DFT results

formula & symmetry & system & theory & remark & substitution energy [eV] \\
\hline
Li2HfCl6 & - & Se substituting for Cl in a sheet, 1 in 24 & PET-OMat-S+D3(BJ) (machine-learned potential) & - & 3.14 \\
Cd5Zn3Se6Te2 & R3m & In_Zn (site 1 of 3), 1 in 9 & PBEsol+D3(BJ) & doubtful: it includes the strain energy of another functional's geometry & 0.63 \\
ilmenite CdSnO3 & R-3 & Er substituting for Sn, 1 in 8 & DFT (PBEsol) & - & -2.40 \\
CuAl2-type Ta2Ni & I4/mcm & Sn_Ta, 1 in 16 & hybrid DFT (HSE06) & - & 0.30 \\
ScAgZnAl & F-43m & Ga_Al, 1 in 8 & DFT (PBEsol) & - & 0.15 \\
Zr4C3O & Cmmm & F_O, 1 in 4 & r2SCAN+rVV10 & - & 1.31 \\
NbAs2 & C2/m & Zr_Nb, 1 in 16 & r2SCAN+rVV10+SOC & doubtful: it includes the strain energy of another functional's geometry & -0.47 \\
Cu2InMnSe4 & I-42m & Zn substituting for In, 1 in 4 & MACE-MPA-0 (machine-learned potential) & - & 0.23 \\